1. α-aluminum(III) oxide, sodium atom occupying an aluminum lattice site (Na_Al), charge +1, spin 3/2, about C3 symmetry, nucleus: Na with 6 O at 2.12 to 2.23 Å, part of the defect, 2.12 Å from the atom with the most spin: DFT-HSE06 (remark: the ground state is unsure; the isotropic part lacks core polarization) ²³Na HFC principal value Ai (smallest in magnitude) 9.53 MHz, principal ²³Na hyperfine coupling constant (intermediate in magnitude) 12.5 MHz, principal ²³Na hyperfine coupling constant (largest in magnitude) 12.5 MHz